First-principles data

Q: What does DFT-PBEsol give for rhombohedral ordered Sc<sub>0.5</sub>Al<sub>0.5</sub>N [#166] (at 12 GPa)?
A: The unit cell dimension a is 2.986 angstrom, the unit-cell edge length c is 14.47 angstrom, the theoretical density is 4.456 g/cm³ and the average nearest-neighbor distance is 2.077 angstrom.

Task: estimate the DFT-HSE06 result for trigonal ordered Ge<sub>0.5</sub>Si<sub>0.5</sub>C [#156] (+1% biaxial strain in the (0001) plane).
Answer: computed energy gap 2.73 eV

Task: estimate the optB88-vdW result for TiAsCl [P3m1] (+3% biaxial strain in the (0001) plane).
Answer: strain energy 13.46 meV atom⁻¹ and mean biaxial stress (tension positive) 3.115 GPa

Task: estimate the DFT-PBEsol result for rhombohedral LiBiS<sub>3</sub> [#167] (remark: doubtful: it relaxed to a cell whose proportions differ from the given one's by over 8%; without LO-TO splitting).
Answer: highest phonon wavenumber at q = 0 (without LO–TO splitting) 425 1/cm

Q: What does Stillinger-Weber (force field) give for trigonal Hg<sub>3</sub>Zn<sub>3</sub>SSe<sub>5</sub> [#156]?
A: The B<sub>0</sub> is 63 GPa.

Q: What does MACE-MPA-0 (machine-learned potential) give for monoclinic MnZnSe<sub>2</sub> [#8]?
A: The ΔH<sub>f</sub> is -0.57 eV/atom.

Q: What does PET-OMat-S (machine-learned potential) give for rhombohedral Ni<sub>3</sub>Cu<sub>3</sub>Sn<sub>2</sub> [#160] (remark: without LO-TO splitting)?
A: The highest phonon wavenumber at q = 0 (without LO–TO splitting) is 211 1/cm.

Q: What does DFT (LDA) give for WSSe [P-6m2] (P-6m2 order with 5% unlike pairs) (remark: doubtful: it includes the strain energy of another functional's geometry)?
A: The relative energy vs. P3m1 ordering is 1.060 meV atom⁻¹.